## CoNiSn (P6<sub>3</sub>/mmc)
r²SCAN+rVV10 results
net moment: 0.00 μB per atom

## Ca2Lu2O5 (R-3m)
r2SCAN results
energy of formation: -3.52 eV per atom

## KCoMn<sub>2</sub>O<sub>6</sub> (Cmcm)
r²SCAN+U results
density: 3.77 g/cm³

## Ba<sub>2</sub>Te<sub>3</sub>Cl (Cmmm)
r²SCAN+rVV10 results
density: 5.20 g/cm³
cohesive energy: 3.96 eV/atom

## Mn<sub>2</sub>S<sub>6</sub>O<sub>21</sub> (R3)
r2SCAN results
volume: 15.4 Å³ per atom

## MgCo<sub>6</sub>P<sub>4</sub> (P-6m2)
r2SCAN results
density: 6.78 g/cm³
cohesive energy: 4.50 eV/atom
states at Fermi level: 0.40 per eV per atom

## Zn3(SO4)2(TeO3) (P1)
r2SCAN results
net moment: 0.00 μB per atom

## ordered Na<sub>0.5</sub>Li<sub>1.5</sub>CuN (Pmm2)
HSE06 results
volume: 13.0 Å³ per atom

## YbMnB<sub>4</sub> (P4/mmm)
r2SCAN results
density: 7.16 g/cm³
energy above competing phases: 189 meV/atom
cohesive energy: 5.43 eV/atom
states at Fermi level: 0.38 per eV per atom

## Li<sub>2</sub>NiTeO<sub>6</sub> (Fdd2)
r²SCAN+U results
energy of formation: -1.43 eV per atom

## YNi2O6 (P-31m)
r2SCAN results
largest atomic moment: 0.13 μB
magnetisation: 0.12 T
size of the spin polarisation at Fermi level: 98 %
lead of parallel spins over the best other order: 17 meV per magnetic atom

## PbHgF<sub>8</sub> (P4/mbm)
HSE06 results
theoretical least direct gap: 3.56 eV

## Co<sub>6</sub>P (P4/mmm)
r2SCAN results
net moment: 1.33 μB per atom

## KMnFeAs<sub>2</sub> (Cccm)
r2SCAN results
energy of formation: -0.53 eV per atom

## ZrNbO<sub>3</sub>N (P2<sub>1</sub>)
r²SCANh results
theoretical least direct gap: 3.77 eV
density: 6.05 g/cm³
energy above competing phases: 56 meV/atom

## SeO2 (P42/mbc)
HSE06 results
theoretical least direct gap: 5.34 eV

## K<sub>3</sub>U<sub>4</sub>O<sub>12</sub> (P4mm)
r2SCAN results
density: 6.73 g/cm³
energy above competing phases: 19 meV/atom
cohesive energy: 6.28 eV/atom

## CsLu<sub>2</sub>S<sub>2</sub>I<sub>3</sub> (C2/m)
PBE results
theoretical least direct gap: 2.65 eV

## MgCdFeO<sub>4</sub> (C2/c)
r²SCAN+U results
density: 5.22 g/cm³
energy above competing phases: 41 meV/atom

## Li<sub>5</sub>Ni<sub>2</sub>N<sub>3</sub> (C2/m)
r2SCAN results
energy of formation: -0.32 eV per atom

## Na2ZrGeSe4 (P2/m)
r²SCAN+rVV10 results
volume: 23.2 Å³ per atom

## UAl2C2 (P-3m1)
r2SCAN results
net moment: 0.00 μB per atom

## lutetium niobate (LuNbO<sub>4</sub>) (P2/c)
r²SCANh results
theoretical band gap: 4.77 eV

## Zr5RuSb3 (P63/mcm)
PBE results
volume: 21.4 Å³ per atom